First-principles data

| Compound | Symmetry | Theory | E_form [eV/atom] |
|---|---|---|---|
| Ag₂CuIn | P-6m2 | PBEsol | 0.12 |